* ordered In0.125Ga0.875P in R3m: DFT (PBEsol) min. optical phonon freq. at Γ (imag. as negative) 36.69 1/cm, directionally averaged lattice thermal conductivity κL at room temperature 42.30 W/m·K, κ_lat ⊥ c at room temperature 50.70 W/m·K, lattice thermal conductivity κL along c at room temperature 25.49 W/m·K, orientation-averaged phonon thermal conductivity at room temperature for isotopically pure material 45.21 W/m·K
* Pb3Sn3Si2 in P3m1, +1% biaxial strain in the (0001) plane, other dimensions held: DFT (PBEsol) min. optical phonon freq. at Γ (imag. as negative) 18.88 1/cm